Simulation summary

| formula | symmetry | system | functional | remark | result |
|---|---|---|---|---|---|
| alpha-quartz silicon(IV) oxide | P3221 | F-S pair (FO–SO), net spin moment: 1 μB for charge 0, 0 μB for charge -1, metastable defect configuration for charge 0 | DD-r²SCAN | it has rearranged away from the named sites; one charge is never the lowest (negative U); such values missed their lab check | relaxation energy (charge 0, from the geometry of charge -1) 2.06 eV; relaxation energy (charge -1, from the geometry of charge 0) 3.56 eV |
| θ-Al2O3 | C2/m | Hf on Al's site, on the Al site with 6 O neighbours at a mean 1.93 Å, net spin 0 μB at charge +1 and 1 μB at charge 0 | r²SCAN | such values missed their lab check | relaxation energy (charge +1, from the geometry of charge 0) 1.77 eV; Huang Rhys factor (charge +1, from the geometry of charge 0) 42; effective phonon energy (charge +1, along the +1/0 configuration coordinate) 37 meV; effective phonon energy (charge 0, along the +1/0 configuration coordinate) 35 meV; emission width at 0 K (hole capture at charge 0) 0.72 eV |
| 4H-carborundum | - | O-Sc pair (OC–ScSi), hk pair with h on the C sublattice and k on the Si sublattice, net magnetic moment 0 μB when the charge is +1 and 1 μB when it is 0 | HISS | such values missed their lab check | relaxation energy (charge +1, from the geometry of charge 0) 1.24 eV; Huang Rhys factor (charge +1, from the geometry of charge 0) 26; effective phonon energy (charge +1, along the +1/0 configuration coordinate) 45 meV; effective phonon energy (charge 0, along the +1/0 configuration coordinate) 41 meV; emission width at 0 K (hole capture at charge 0) 0.45 eV |
| monoclinic zirconium(IV) oxide | P21/c | Sc incorporated on the Zr sublattice (ScZr), μ_tot(q = 0) = 1 μB, μ_tot(q = -1) = 0 μB | HISS | the same atoms are lower as another defect; from an extrapolated curve; such values missed their lab check | relaxation energy (charge 0, from the geometry of charge -1) 1.40 eV; Huang Rhys factor (charge 0, from the geometry of charge -1) 33 |
| diamond cubic Si | Fd-3m | Se on Si's site next to interstitial Cl, net spin 0 μB at charge +1 and 1 μB at charge 0 | HISS | it has rearranged away from the named sites; depends on the cell's size; such values missed their lab check | relaxation energy (charge +1, from the geometry of charge 0) 0.02 eV; Huang Rhys factor (charge +1, from the geometry of charge 0) 0.60; effective phonon energy (charge +1, along the +1/0 configuration coordinate) 29 meV; relaxation energy (charge 0, from the geometry of charge +1) 0.02 eV; Huang Rhys factor (charge 0, from the geometry of charge +1) 0.56; effective phonon energy (charge 0, along the +1/0 configuration coordinate) 27 meV |
| HfZrO4 | Pc | Sb on Hf's site, net spin 1 μB at charge 0 and 0 μB at charge -1 | HSE06 | one charge is never the lowest (negative U); such values missed their lab check | relaxation energy (charge 0, from the geometry of charge -1) 1.13 eV; Huang Rhys factor (charge 0, from the geometry of charge -1) 24; effective phonon energy (charge 0, along the 0/-1 configuration coordinate) 42 meV; relaxation energy (charge -1, from the geometry of charge 0) 1.19 eV; Huang Rhys factor (charge -1, from the geometry of charge 0) 26; effective phonon energy (charge -1, along the 0/-1 configuration coordinate) 40 meV |
| monoclinic hafnium(IV) oxide | - | Al-Al pair (AlHf–AlHf), net spin moment: 0 μB for charge 0, 1 μB for charge -1, metastable defect configuration for charge -1 | HISS | a lower electronic state was found; one charge is never the lowest (negative U); from an extrapolated curve; such values missed their lab check | relaxation energy (charge -1, from the geometry of charge 0) 4.70 eV |
| zinc-blende GaAs | F-43m | Sn on Ga's site next to a vacancy of Ga, net spin 1 μB at charge -1 and 0 μB at charge -2 | HSE06 | from an extrapolated curve; such values missed their lab check | relaxation energy (charge -1, from the geometry of charge -2) 0.14 eV; Huang Rhys factor (charge -1, from the geometry of charge -2) 12 |